Relaxed structures from a DFT study of an O vacancy near the interface of amorphous Al2O3 on monolayer WSe2

They can include metastable forms and reference structures, such as a clean host or a free molecule. Learned potentials proposed many of the starting structures, and made any amorphous part.

A reaction's end (Al64H10O99Se32W16, charge +2), relaxed in r2SCAN+rVV10:
221
Lattice="13.1978 0 0 0 11.4296 0 0 0 19.3007" pbc="T T T"
Se 4.097 1.05 1.533
Se 2.442 3.891 1.545
Se 5.755 3.895 1.547
Se 4.106 6.738 1.513
Se 7.416 6.749 1.54
Se 2.443 9.619 1.526
Se 5.757 9.617 1.513
Se 0.806 1.034 1.582
Se 10.701 1.048 1.595
Se 7.416 1.053 1.559
Se 9.045 3.913 1.589
Se 12.331 3.93 1.619
Se 0.786 6.757 1.56
Se 10.698 6.78 1.589
Se 9.063 9.625 1.556
Se 12.337 9.634 1.563
W 2.463 0.094 3.21
W 5.743 0.09 3.194
W 9.049 0.087 3.242
W 0.811 2.949 3.243
W 4.098 2.95 3.214
W 7.393 2.957 3.235
W 2.466 5.797 3.2
W 5.752 5.806 3.205
W 9.048 5.816 3.244
W 4.108 8.648 3.17
W 0.798 8.674 3.208
W 7.396 8.662 3.196
W 10.701 8.676 3.245
W 12.357 0.095 3.252
W 10.686 2.952 3.261
W 12.339 5.822 3.257
Se 2.478 9.602 4.837
Se 5.731 9.609 4.842
Se 0.827 1.042 4.897
Se 4.106 1.043 4.876
Se 7.377 1.039 4.884
Se 10.692 1.042 4.924
Se 2.462 3.908 4.895
Se 5.736 3.911 4.888
Se 9.03 3.905 4.913
Se 12.355 3.903 4.92
Se 0.826 6.763 4.856
Se 4.106 6.758 4.856
Se 7.383 6.772 4.881
Se 10.692 6.776 4.922
Se 9.022 9.602 4.885
Se 12.364 9.619 4.905
H 1.256 7.227 6.996
H 1.982 10.313 7.005
H 6.517 0.547 7.232
H 9.603 5.996 7.305
O 12.479 0.441 7.698
H 7.312 8.122 7.814
O 6.935 9.035 7.804
O 1.457 2.282 7.924
O 9.462 5.277 7.929
O 1.609 10.237 7.893
O 9.637 10.62 7.918
O 1.204 7.402 7.958
O 4.166 7.355 8.143
O 6.603 0.229 8.152
Al 10.773 0.786 8.219
H 9.182 1.439 8.171
O 6.84 6.118 8.167
O 7.122 3.321 8.336
O 4.366 1.824 8.389
O 11.424 2.689 8.388
O 12.086 5.681 8.384
O 12.065 8.887 8.393
Al 7.933 10.432 8.416
Al 13.072 2.014 8.475
O 4.406 4.616 8.534
Al 5.251 8.738 8.532
Al 13.099 10.394 8.503
Al 5.415 3.215 8.739
Al 12.75 7.212 8.724
O 4.255 10.143 8.688
Al 7.926 4.963 8.833
Al 10.864 4.524 8.885
Al 5.321 6.185 8.953
Al 2.628 7.165 8.994
Al 4.934 0.289 9.088
Al 2.655 1.938 9.069
Al 10.573 9.594 9.101
Al 8.33 2.368 9.202
Al 2.463 10.104 9.52
O 9.368 3.673 9.649
O 11.321 11.139 9.701
O 2.261 5.676 9.836
O 5.883 7.914 9.904
O 9.686 8.332 9.86
O 2.81 0.376 9.971
O 0.701 10.057 10.059
O 8.081 10.433 10.143
O 0.01 1.688 10.25
Al 3.599 4.49 10.201
O 2.778 8.424 10.265
O 0.051 7.302 10.449
O 2.516 3.062 10.457
O 5.309 3.295 10.543
O 7.686 1.624 10.577
O 7.576 4.985 10.655
O 10.607 5.51 10.665
O 4.84 5.797 10.679
O 5.158 0.553 10.766
Al 0.952 5.862 11.056
Al 11.937 0.726 11.181
Al 8.468 8.961 11.178
O 0.043 4.367 11.284
Al 10.665 7.251 11.296
Al 9.196 4.486 11.355
Al 13.144 9.207 11.416
Al 8.522 0.234 11.495
O 10.194 0.984 11.629
Al 6.134 1.787 11.608
Al 0.945 2.681 11.552
Al 6.005 4.698 11.629
Al 5.691 7.685 11.595
Al 3.54 0.528 11.704
O 11.439 8.832 11.683
O 9.031 7.438 11.965
Al 2.731 7.99 12.059
O 6.842 8.932 12.12
O 10.42 3.492 12.206
Al 11.718 4.707 12.203
O 12.592 10.812 12.28
O 2.063 6.269 12.398
O 9.145 10.119 12.377
O 3.555 10.332 12.398
O 1.829 1.045 12.51
O 7.054 0.458 12.597
O 6.415 6.332 12.649
O 1.216 8.772 12.594
O 12.526 1.828 12.655
O 6.605 3.276 12.673
O 11.634 6.46 12.674
O 4.337 7.714 12.728
O 4.311 1.852 12.802
O 1.8 3.483 13.068
O 4.49 4.73 13.054
O 8.715 5.117 13.142
Al 10.817 9.997 13.07
Al 10.541 1.915 13.231
Al 8.067 6.749 13.182
Al 0.285 0.504 13.512
Al 2.654 5.067 13.728
O 8.722 2.204 13.772
O 12.221 4.286 13.845
Al 7.099 9.574 13.769
Al 2.75 1.931 13.9
Al 5.223 3.178 13.945
Al 5.022 6.385 13.877
O 10.752 0.079 14.049
Al 8.052 3.804 14.094
Al 3.845 10.292 14.099
Al 7.532 0.991 14.194
Al 11.753 7.054 14.311
Al 1.104 8.967 14.331
Al 0.481 3.552 14.388
O 7.808 7.991 14.401
O 10.918 8.678 14.376
O 5.474 9.878 14.686
O 0.439 10.549 14.733
O 0.927 1.859 14.849
O 3.542 6.169 14.847
O 7.859 10.803 14.789
O 3.285 0.41 14.864
O 6.519 4.325 14.889
O 2.793 9.054 14.894
O 6.135 1.795 14.955
O 10.953 2.315 14.992
O 3.651 3.179 14.959
O 1.392 4.93 15.031
O 0.147 7.628 14.986
Al 11.192 4.044 15.314
O 11.014 5.907 15.467
O 5.804 6.909 15.532
Al 10.594 0.645 15.736
O 9.249 4.134 15.775
Al 10.504 8.952 16.125
O 12.777 3.614 16.238
Al 7.51 7.604 16.155
O 8.847 1.188 16.312
Al 4.323 6.413 16.39
O 12.199 0.532 16.547
O 9.362 7.697 16.539
Al 5.678 10.113 16.479
Al 8.167 10.877 16.546
Al 3.159 0.495 16.639
Al 6.551 4.697 16.607
O 9.87 10.487 16.557
Al 0.139 10.577 16.572
Al 6.028 1.738 16.724
Al 0.256 1.861 16.67
Al 3.575 3.452 16.725
Al 0.855 4.823 16.712
Al 9.592 5.926 16.664
Al 2.949 8.946 16.709
Al 0.117 7.806 16.814
O 7.737 5.947 16.936
O 12.084 9.073 16.901
O 7.118 9.192 16.855
Al 8.874 2.796 16.962
O 4.78 4.776 17.03
O 3.992 10.365 17.019
O 6.535 0.122 17.107
O 1.459 0.495 17.086
O 1.268 9.169 17.059
O 4.278 1.843 17.165
O 7.088 3.09 17.279
O 1.968 3.597 17.331
O 3.659 7.581 17.401
O 0.3 6.252 17.487
O 10.174 2.827 18.116
O 10.441 5.4 18.109
H 11.358 5.705 18.159
H 11.738 2.333 18.317
H 10.361 3.783 18.323
O 12.736 2.173 18.398
H 13.09 2.916 18.908

A reaction's end (Al64H10O99Se32W16, charge +2), relaxed in r2SCAN+rVV10:
221
Lattice="13.1978 0 0 0 11.4296 0 0 0 19.3007" pbc="T T T"
Se 1.05 1.078 1.537
Se 4.341 1.088 1.489
Se 7.658 1.087 1.506
Se 2.689 3.932 1.509
Se 6 3.933 1.507
Se 1.038 6.795 1.524
Se 4.351 6.772 1.476
Se 7.662 6.786 1.498
Se 10.949 6.813 1.544
Se 6.001 9.649 1.469
Se 2.686 9.656 1.485
Se 9.307 9.656 1.513
Se 12.586 9.669 1.522
Se 10.94 1.079 1.556
Se 9.289 3.952 1.552
Se 12.584 3.971 1.58
W 5.987 0.126 3.146
W 4.351 8.683 3.128
W 2.707 0.133 3.167
W 9.287 0.121 3.194
W 12.602 0.133 3.208
W 1.059 2.986 3.205
W 4.344 2.986 3.173
W 7.638 2.986 3.19
W 10.934 2.988 3.215
W 2.715 5.835 3.169
W 6 5.843 3.166
W 9.296 5.857 3.201
W 12.588 5.863 3.219
W 1.046 8.711 3.17
W 7.643 8.697 3.156
W 10.946 8.709 3.202
Se 4.354 1.077 4.833
Se 7.616 1.065 4.834
Se 5.984 3.946 4.845
Se 1.075 6.803 4.826
Se 4.359 6.796 4.822
Se 7.63 6.809 4.843
Se 2.725 9.644 4.799
Se 5.973 9.648 4.792
Se 9.271 9.642 4.848
Se 1.07 1.078 4.858
Se 10.931 1.075 4.872
Se 2.71 3.941 4.859
Se 9.278 3.945 4.861
Se 12.6 3.939 4.879
Se 10.938 6.813 4.884
Se 12.608 9.656 4.862
H 2.016 10.403 6.924
H 1.197 7.298 7.024
H 8.69 1.826 7.149
H 9.165 2.342 7.442
H 9.479 5.992 7.389
O 12.556 0.424 7.695
H 7.326 8.512 7.738
O 6.878 9.379 7.817
O 1.637 10.241 7.8
O 1.426 2.362 7.944
O 9.324 5.221 7.945
O 1.096 7.444 7.988
O 9.591 10.939 7.99
O 6.745 6.163 8.145
O 4.076 7.564 8.118
Al 10.895 0.779 8.234
O 6.874 3.431 8.345
O 4.278 1.945 8.414
O 11.34 2.583 8.365
O 11.933 5.664 8.395
O 11.959 8.91 8.354
Al 13.114 10.321 8.407
O 6.877 0.736 8.47
Al 13.067 2.028 8.496
O 4.204 4.841 8.521
Al 5.193 8.933 8.524
Al 7.883 10.729 8.501
O 4.318 10.421 8.634
Al 5.179 3.426 8.71
Al 12.628 7.194 8.714
Al 7.767 4.963 8.823
Al 10.705 4.49 8.913
Al 5.229 6.353 8.899
Al 5.135 0.517 9.044
Al 2.558 7.324 9.02
Al 2.602 2.037 9.124
Al 10.515 9.676 9.147
Al 7.833 2.264 9.229
Al 2.458 10.28 9.416
O 9.183 3.438 9.555
O 11.332 11.171 9.718
O 5.86 8.038 9.826
O 9.63 8.359 9.816
O 2.197 5.877 9.928
O 2.654 0.486 10.036
O 0.672 10.042 9.973
O 2.836 8.665 10.204
O 8.16 10.486 10.204
O 13.141 1.758 10.276
Al 3.507 4.66 10.268
O 2.399 3.2 10.469
O 5.072 3.494 10.51
O 13.094 7.343 10.451
O 7.499 4.929 10.643
O 10.458 5.405 10.622
O 4.838 5.977 10.668
O 5.078 0.62 10.777
O 7.629 1.695 10.831
Al 11.922 0.723 11.21
Al 0.873 5.96 11.156
Al 8.395 8.934 11.154
Al 9.085 4.317 11.307
O 13.148 4.421 11.275
Al 10.594 7.216 11.254
Al 13.08 9.212 11.36
Al 0.872 2.801 11.533
Al 5.633 7.601 11.501
Al 8.48 0.232 11.605
Al 5.908 4.7 11.629
Al 3.449 0.573 11.697
O 10.17 0.872 11.699
O 11.347 8.844 11.681
Al 6.063 1.665 11.831
O 8.957 7.392 11.896
Al 2.899 8.623 12.016
O 6.776 8.877 12.053
O 10.37 3.405 12.166
Al 11.622 4.667 12.2
O 12.594 10.8 12.249
O 3.52 10.315 12.41
O 1.879 6.185 12.527
O 1.203 8.813 12.524
O 8.992 10.036 12.498
O 1.819 0.982 12.57
O 6.346 6.303 12.65
O 11.519 6.425 12.641
O 6.994 0.326 12.746
O 12.476 1.799 12.695
O 6.489 3.257 12.68
O 4.282 7.755 12.66
O 4.286 1.81 12.834
O 4.407 4.745 13.047
O 1.722 3.432 13.094
O 8.65 5.054 13.098
Al 8.01 6.702 13.139
Al 10.723 9.949 13.094
Al 10.506 1.868 13.249
Al 0.268 0.463 13.508
O 8.658 2.166 13.731
Al 2.536 5.092 13.741
Al 7.176 9.612 13.653
O 12.142 4.255 13.848
Al 4.909 6.438 13.835
Al 2.684 1.923 13.934
Al 5.163 3.211 13.983
O 10.702 0.018 14.081
Al 7.996 3.772 14.091
Al 3.843 10.322 14.157
Al 11.677 7.015 14.29
Al 1.067 8.905 14.28
Al 7.554 0.944 14.352
Al 0.405 3.511 14.402
O 7.784 7.963 14.351
O 10.852 8.641 14.387
O 5.47 9.887 14.658
O 0.407 10.494 14.713
O 2.766 9.045 14.845
O 3.253 0.409 14.89
O 0.884 1.825 14.878
O 6.47 4.291 14.901
O 3.467 6.174 14.853
O 0.086 7.584 14.941
O 7.857 10.72 14.859
O 6.1 1.77 14.991
O 10.883 2.274 15.005
O 3.606 3.155 14.982
O 1.333 4.862 15.08
Al 11.123 4.009 15.328
O 10.939 5.875 15.454
O 5.74 6.917 15.492
Al 10.556 0.605 15.757
O 9.176 4.093 15.752
Al 7.448 7.586 16.097
Al 10.455 8.937 16.142
O 8.742 1.157 16.232
O 12.698 3.567 16.255
Al 4.285 6.39 16.375
Al 5.654 10.078 16.45
O 12.171 0.49 16.54
O 9.307 7.684 16.538
Al 0.107 10.528 16.548
Al 6.502 4.661 16.616
O 9.841 10.478 16.64
Al 8.121 10.799 16.604
Al 3.121 0.461 16.667
Al 0.231 1.817 16.684
Al 3.513 3.424 16.746
Al 0.783 4.764 16.743
Al 9.524 5.913 16.654
Al 2.916 8.903 16.673
Al 5.974 1.701 16.756
Al 0.072 7.758 16.777
Al 8.807 2.754 16.933
O 7.674 5.93 16.902
O 12.049 9.035 16.884
O 7.071 9.145 16.876
O 4.727 4.751 17.028
O 1.234 9.111 17.014
O 3.96 10.323 16.984
O 6.492 0.081 17.137
O 1.421 0.435 17.095
O 4.226 1.816 17.196
O 7.038 3.059 17.301
O 1.895 3.523 17.354
O 3.622 7.552 17.395
O 0.232 6.214 17.481
O 10.123 2.739 18.064
O 10.372 5.335 18.079
H 11.281 5.658 18.148
H 11.711 2.242 18.315
H 10.317 3.69 18.28
O 12.706 2.103 18.409
H 13.037 2.856 18.924

A reaction's end (Al64H10O99Se32W16, charge +2), relaxed in r2SCAN+rVV10:
221
Lattice="13.1978 0 0 0 11.4296 0 0 0 19.3007" pbc="T T T"
Se 4.216 1.079 1.528
Se 7.533 1.082 1.543
Se 2.56 3.92 1.543
Se 5.873 3.922 1.544
Se 4.226 6.766 1.51
Se 7.536 6.775 1.536
Se 2.562 9.649 1.522
Se 5.876 9.647 1.506
Se 9.181 9.65 1.548
Se 0.924 1.065 1.578
Se 10.818 1.076 1.592
Se 9.163 3.942 1.592
Se 12.452 3.959 1.617
Se 0.907 6.785 1.559
Se 10.818 6.806 1.587
Se 12.457 9.662 1.558
W 2.583 0.124 3.205
W 5.867 0.123 3.187
W 9.159 0.117 3.23
W 12.474 0.123 3.247
W 0.929 2.977 3.241
W 4.216 2.977 3.209
W 7.512 2.976 3.229
W 2.588 5.825 3.198
W 5.873 5.833 3.2
W 9.167 5.845 3.242
W 0.918 8.704 3.204
W 4.228 8.677 3.164
W 7.515 8.689 3.189
W 10.819 8.703 3.239
W 10.806 2.98 3.257
W 12.458 5.85 3.255
Se 2.599 9.633 4.833
Se 5.852 9.644 4.833
Se 0.944 1.069 4.895
Se 4.229 1.07 4.87
Se 7.497 1.064 4.885
Se 10.801 1.066 4.914
Se 2.582 3.934 4.893
Se 5.856 3.936 4.882
Se 9.147 3.929 4.908
Se 12.473 3.931 4.919
Se 0.947 6.793 4.85
Se 4.23 6.788 4.852
Se 7.501 6.802 4.878
Se 10.81 6.805 4.921
Se 9.139 9.632 4.875
Se 12.481 9.647 4.899
H 1.18 7.235 6.995
H 1.951 10.298 6.966
H 9.553 5.969 7.354
O 12.434 0.427 7.702
H 7.224 8.091 7.83
O 6.865 9.013 7.819
O 1.558 10.212 7.846
H 9.179 1.505 7.936
O 1.401 2.281 7.935
O 9.571 10.627 7.903
O 9.397 5.26 7.986
O 1.118 7.405 7.96
O 4.091 7.36 8.14
Al 10.722 0.762 8.185
O 6.776 6.176 8.2
O 7.071 3.387 8.309
O 6.613 0.238 8.377
O 4.29 1.813 8.382
O 11.38 2.688 8.391
O 12.013 5.676 8.384
O 11.982 8.891 8.364
Al 7.845 10.44 8.399
Al 13.054 10.355 8.441
Al 13.02 2.004 8.485
O 4.355 4.61 8.514
Al 5.175 8.755 8.531
Al 5.357 3.195 8.697
Al 12.661 7.214 8.716
O 4.166 10.156 8.666
Al 10.821 4.504 8.919
Al 7.843 5.01 8.861
Al 4.964 0.274 8.998
Al 8.346 2.401 8.99
Al 5.239 6.196 8.958
Al 2.551 7.177 8.983
Al 2.601 1.911 9.071
Al 10.491 9.607 9.099
Al 2.398 10.107 9.478
H 7.128 0.834 9.715
O 9.335 3.61 9.697
O 11.219 11.163 9.71
O 2.195 5.684 9.826
O 5.767 7.931 9.926
O 9.737 8.273 9.894
O 2.66 0.363 9.99
O 0.623 10.03 10.013
O 8.188 10.356 10.143
Al 3.526 4.489 10.161
O 7.664 1.466 10.312
O 13.148 1.701 10.263
O 2.705 8.433 10.253
O 2.471 3.056 10.454
O 5.285 3.259 10.51
O 13.149 7.292 10.45
O 5.052 0.538 10.723
O 7.549 4.986 10.673
O 10.582 5.47 10.688
O 4.781 5.752 10.674
Al 0.901 5.881 11.065
Al 11.883 0.733 11.177
Al 8.506 8.92 11.206
O 0.017 4.369 11.302
Al 10.68 7.23 11.299
Al 9.166 4.462 11.377
Al 13.097 9.22 11.409
Al 8.547 0.166 11.495
Al 0.908 2.687 11.547
Al 5.962 4.685 11.617
Al 5.673 7.722 11.616
Al 3.436 0.473 11.666
O 10.137 1.001 11.657
Al 5.883 1.804 11.665
O 11.417 8.819 11.752
O 9.037 7.403 11.99
Al 2.706 8.043 12.051
O 6.852 8.936 12.135
Al 11.693 4.687 12.226
O 10.388 3.484 12.253
O 12.561 10.826 12.266
O 2.032 6.292 12.394
O 9.133 10.097 12.425
O 3.493 10.282 12.392
O 7.046 0.548 12.482
O 1.791 1.034 12.522
O 6.531 3.251 12.644
O 6.383 6.341 12.64
O 1.167 8.778 12.588
O 12.483 1.83 12.671
O 11.624 6.437 12.69
O 4.309 7.724 12.729
O 4.281 1.815 12.768
O 1.785 3.479 13.07
O 4.467 4.737 13.08
Al 10.809 9.978 13.109
O 8.683 5.1 13.167
Al 8.039 6.725 13.184
Al 10.522 1.908 13.26
Al 0.243 0.501 13.516
Al 2.618 5.089 13.719
O 8.692 2.209 13.813
Al 7.091 9.524 13.805
Al 2.734 1.921 13.892
O 12.21 4.275 13.868
Al 4.987 6.397 13.87
Al 5.226 3.218 13.977
O 10.749 0.077 14.065
Al 7.46 1.013 14.116
Al 3.813 10.27 14.094
Al 8.123 3.822 14.212
Al 11.731 7.037 14.325
Al 1.064 8.957 14.328
Al 0.474 3.541 14.395
O 7.801 7.961 14.417
O 10.895 8.656 14.407
O 5.447 9.851 14.675
O 0.399 10.538 14.735
O 7.807 10.841 14.745
O 3.509 6.185 14.846
O 3.271 0.396 14.851
O 6.089 1.785 14.939
O 0.908 1.85 14.857
O 6.531 4.304 14.906
O 2.756 9.044 14.892
O 10.929 2.311 15.019
O 3.644 3.157 14.957
O 1.381 4.92 15.042
O 0.122 7.615 14.999
Al 11.196 4.032 15.343
O 10.987 5.89 15.484
O 5.787 6.888 15.531
Al 10.575 0.636 15.757
O 9.226 4.118 15.806
Al 7.493 7.583 16.171
Al 10.485 8.93 16.15
O 12.766 3.603 16.258
O 8.849 1.175 16.369
Al 4.3 6.403 16.387
Al 5.651 10.1 16.471
O 9.834 10.465 16.524
Al 8.14 10.888 16.515
Al 3.139 0.481 16.629
O 12.179 0.522 16.565
Al 6.528 4.684 16.627
O 9.338 7.682 16.57
Al 0.116 10.566 16.581
Al 6.002 1.724 16.713
Al 0.244 1.849 16.683
Al 3.553 3.433 16.723
Al 0.843 4.812 16.725
Al 9.578 5.92 16.695
Al 2.923 8.933 16.708
Al 0.097 7.796 16.828
O 7.101 9.19 16.82
O 12.061 9.061 16.924
Al 8.856 2.776 17.012
O 4.754 4.762 17.021
O 7.716 5.93 16.955
O 3.968 10.352 17.007
O 6.508 0.11 17.086
O 1.443 0.479 17.081
O 1.246 9.16 17.067
O 4.256 1.827 17.161
O 7.062 3.071 17.285
O 1.951 3.578 17.335
O 3.647 7.575 17.399
O 0.285 6.241 17.495
O 10.174 2.829 18.137
O 10.435 5.395 18.129
H 11.35 5.705 18.184
H 11.743 2.313 18.343
H 10.363 3.783 18.346
O 12.739 2.152 18.413
H 13.096 2.888 18.935

A reaction's end (Al64H10O99Se32W16, charge +2), relaxed in r2SCAN+rVV10:
221
Lattice="13.1978 0 0 0 11.4296 0 0 0 19.3007" pbc="T T T"
Se 4.31 1.452 1.517
Se 7.626 1.451 1.524
Se 2.655 4.297 1.534
Se 5.967 4.298 1.532
Se 4.319 7.138 1.512
Se 7.625 7.145 1.526
Se 1.006 7.154 1.541
Se 2.657 10.017 1.519
Se 5.967 10.014 1.496
Se 9.269 10.017 1.527
Se 12.555 10.024 1.537
Se 1.03 1.431 1.571
Se 10.909 1.426 1.59
Se 9.253 4.304 1.576
Se 12.553 4.306 1.576
Se 10.909 7.162 1.553
W 2.68 0.496 3.2
W 5.962 0.496 3.17
W 9.25 0.483 3.212
W 12.572 0.484 3.229
W 1.022 3.345 3.225
W 7.604 3.342 3.213
W 10.904 3.341 3.234
W 4.311 3.35 3.197
W 2.674 6.199 3.195
W 5.967 6.205 3.196
W 9.263 6.21 3.223
W 12.555 6.21 3.223
W 1.009 9.066 3.193
W 4.323 9.05 3.162
W 7.611 9.062 3.178
W 10.911 9.065 3.212
Se 2.686 10.006 4.826
Se 5.95 10.025 4.817
Se 1.033 1.437 4.885
Se 4.329 1.444 4.859
Se 7.594 1.432 4.868
Se 10.902 1.427 4.894
Se 2.672 4.302 4.88
Se 5.952 4.304 4.869
Se 9.246 4.292 4.886
Se 12.564 4.298 4.894
Se 1.026 7.161 4.853
Se 4.322 7.162 4.853
Se 7.603 7.171 4.867
Se 10.909 7.166 4.894
Se 9.243 10.012 4.859
Se 12.566 10.01 4.876
H 2.05 10.373 7.005
H 1.302 7.295 7.215
H 7.366 8.576 7.425
H 9.509 6.238 7.548
O 6.785 9.303 7.71
O 12.585 0.522 7.764
O 1.67 10.287 7.894
O 9.443 5.388 7.993
O 9.342 9.421 7.953
O 9.217 0.723 8.127
O 1.558 2.347 8.056
O 12.273 8.866 8.12
O 6.949 3.177 8.186
O 6.8 5.898 8.152
O 1.239 7.306 8.185
Al 10.925 0.959 8.318
O 11.589 2.774 8.313
O 4.333 1.705 8.434
O 4.249 7.375 8.406
Al 8.101 10.574 8.361
O 6.81 0.455 8.465
O 12.12 5.631 8.45
Al 13.12 10.389 8.458
Al 13.189 2.044 8.569
O 4.232 4.503 8.582
Al 5.303 3.13 8.683
Al 10.862 4.456 8.722
Al 7.917 4.692 8.705
Al 5.402 8.75 8.688
Al 8.02 1.871 8.792
Al 5.242 5.953 8.75
O 4.348 10.156 8.805
Al 12.619 7.21 8.869
Al 10.706 9.251 8.92
Al 5.179 0.265 9.068
O 9.235 3.316 9.106
Al 2.717 1.87 9.177
Al 2.649 7.171 9.227
Al 2.515 10.16 9.476
O 11.302 10.907 9.537
O 10.921 7.824 9.924
H 10.899 2.012 9.979
O 2.724 0.352 10.134
O 2.392 5.695 10.142
O 6.32 8.14 10.064
O 0.674 10.054 10.072
O 8.121 10.334 10.176
H 10.41 1.51 10.26
O 2.852 8.573 10.336
O 13.161 1.572 10.36
Al 3.67 4.443 10.399
O 5.302 3.287 10.528
O 2.559 3.004 10.573
O 7.704 4.654 10.596
O 10.484 4.968 10.571
O 5.065 5.833 10.582
O 0.177 7.28 10.567
O 7.916 1.799 10.656
O 5.158 0.583 10.787
Al 9.084 3.525 10.908
Al 10.328 6.689 11.087
Al 11.871 0.224 11.202
Al 0.951 5.781 11.24
Al 7.812 8.883 11.151
O 13.186 4.245 11.283
Al 0.05 8.932 11.289
Al 8.434 0.073 11.511
Al 0.993 2.649 11.507
Al 5.603 7.438 11.536
Al 6.194 1.801 11.576
Al 6.172 4.628 11.556
O 8.75 7.349 11.585
Al 3.572 0.503 11.748
O 10.128 0.481 11.8
O 11.899 9.886 11.999
O 10.333 3.069 12.123
Al 11.544 4.435 12.101
Al 2.96 8.601 12.127
O 6.476 8.833 12.332
O 11.387 6.323 12.517
O 8.76 9.834 12.531
O 3.616 10.261 12.505
O 7.011 0.452 12.561
O 1.827 0.9 12.638
O 6.413 6.182 12.646
O 4.221 7.517 12.642
O 1.258 8.847 12.583
O 6.579 3.23 12.678
O 1.748 6.104 12.705
O 12.352 1.137 12.75
O 4.259 1.799 12.862
O 4.373 4.652 12.991
O 1.695 3.333 13.131
Al 8.079 6.673 13.119
Al 10.453 9.906 13.174
Al 10.481 1.577 13.324
O 8.805 5.152 13.417
Al 0.428 0.493 13.76
O 12.096 4.063 13.76
Al 2.545 5.01 13.804
Al 4.949 6.272 13.845
Al 7.129 9.476 13.835
Al 2.747 1.904 13.945
O 8.654 2.119 13.872
Al 5.186 3.142 13.95
Al 7.414 0.935 14.195
Al 8.086 3.78 14.183
Al 11.608 6.888 14.205
O 10.5 11.298 14.216
O 10.742 8.493 14.301
Al 1.038 8.834 14.319
Al 3.845 10.289 14.26
Al 0.393 3.495 14.445
O 7.837 7.891 14.379
O 0.36 10.429 14.732
O 5.436 9.806 14.796
O 3.208 0.376 14.947
O 0.858 1.802 14.948
O 6.467 4.207 14.914
O 3.514 6.062 14.887
O 0.006 7.513 14.891
O 2.745 8.99 14.871
O 7.764 10.786 14.854
O 6.029 1.696 14.987
O 10.918 2.129 15.02
O 3.608 3.148 14.992
O 1.319 4.819 15.125
Al 11.095 3.88 15.302
O 10.975 5.751 15.418
O 5.782 6.818 15.488
Al 10.504 0.508 15.876
O 9.228 3.98 15.863
Al 7.477 7.476 16.128
Al 10.415 8.816 16.097
O 12.674 3.518 16.238
Al 4.326 6.337 16.395
O 8.84 1.067 16.52
O 9.316 7.55 16.525
O 12.139 0.413 16.613
Al 6.492 4.578 16.636
Al 9.554 5.792 16.649
Al 5.621 9.986 16.58
O 9.779 10.32 16.619
Al 0.056 10.447 16.6
Al 8.094 10.781 16.618
Al 3.083 0.421 16.734
Al 0.012 7.665 16.736
Al 2.889 8.844 16.703
Al 5.951 1.629 16.76
Al 0.183 1.771 16.768
Al 3.502 3.381 16.766
Al 0.755 4.696 16.784
O 12.01 8.959 16.829
O 7.688 5.82 16.93
O 7.082 9.067 16.866
O 1.19 9.012 16.984
O 3.905 10.278 17.047
O 1.373 0.367 17.134
Al 8.81 2.692 17.096
O 4.724 4.696 17.064
O 6.457 0.016 17.18
O 4.202 1.77 17.209
O 7.015 2.978 17.318
O 1.868 3.439 17.364
O 3.683 7.53 17.391
O 0.213 6.157 17.493
O 10.437 5.361 18.103
O 10.126 2.82 18.218
H 11.348 5.682 18.151
O 12.627 2.146 18.437
H 11.619 2.327 18.364
H 10.326 3.79 18.362
H 12.996 2.85 18.994
